Crystal; Symmetry; Case; Functional; Remark; Magnetic moment per atom [μB/atom]
(010)-oriented Mn3Ru2CoAs3 surface; Amm2; 5.5 Å thick film; PBEsol; -; 1.36
Fe3AuN; Pm-3m; -; r2SCAN; -; 1.62
VSnPtS6; Cm; two-dimensional structure, 1-layer; PBEsol; -; 0.11
(110)-oriented Pt4Ni4Ga surface; I4/mmm; 11.1 Å thick film; HSE06; doubtful: the cells may be in different spin or electronic states, so their differences needn't come from the stated change; 0.50
TiVO4; Pmc21; -; HSE06; -; 0.17
perovskite KUO3; -; -; mTASK; -; 0.20
VPtSe3Te; Pm; two-dimensional structure, 2-layer stack; LDA; -; 0.14
LiCrBr4; P2/m; two-dimensional structure, 3-layer stack; r2SCAN; -; 0.50
(110)-oriented Ba2CaFeO6 surface; Fm-3m; 11.5 Å thick film; PBEsol; -; 0.40
(001)-oriented MnFe2Pt8 surface; C2/m; 11.8 Å thick film; vdW-DF2; -; 1.11
CoCuAl3; R3m; -; PBEsol; -; 0.17
(010)-oriented KMnF4 surface; P21/c; 3.8 Å thick film; PBEsol+U; -; 0.67
(11-20)-oriented LaMnSbO6 surface; P312; 7.7 Å thick film; vdW-DF-cx; -; 0.33
(10-10)-oriented Fe3Al2Si surface; P63/mmc; 12.4 Å thick film; r2SCAN; -; 0.99
Cu3SnO4; I4mm; -; LDA; -; 0.00
(100)-oriented Rb2TiF5 surface; Immm; 10.0 Å thick film; HSE06; -; 0.12